Computed values

compound & system & method & result \\
\hline
aqueous [Ga(C₇H₆N₂)(H₂O)₅]³⁺ ion & octahedral, singlet, ligand bound by 1 ring N, protonated at ring N; ligand, in any protonation state: benzimidazole & B3LYP-D4/C-PCM with 12 explicit outer waters & mean bond length from Ga to the ligand's ring N 2.023 Å; mean bond length from Ga to water 2.013 Å; number of hydrogen bonds donated to the outer waters 10; number of hydrogen bonds accepted from the outer waters 1 \\
[Ga(C₂H₃N₃)(OH)(H₂O)₄]²⁺(aq) & octahedral, singlet, ligand bound by 1 ring N, protonated at ring N; ligand, in any protonation state: 1,2,4-triazole & B3LYP-D4/C-PCM with 12 explicit outer waters & mean bond length from Ga to the ligand's ring N 2.057 Å; mean bond length from Ga to hydroxide 1.875 Å; mean bond length from Ga to water 2.055 Å; number of hydrogen bonds donated to the outer waters 9; number of hydrogen bonds accepted from the outer waters 3 \\
aqueous [Ga(C7H3NO4)(H2O)3]⁺ & octahedral, singlet, ligand bound by 2 carboxyl O and 1 ring N; ligand, in any protonation state: dipicolinate & B3LYP-D4/C-PCM with 12 explicit outer waters & mean bond length from Ga to the ligand's ring N 2.013 Å; mean bond length from Ga to the ligand's carboxyl O 2.031 Å; mean bond length from Ga to water 1.981 Å; number of hydrogen bonds donated to the outer waters 6; number of hydrogen bonds accepted from the outer waters 5 \\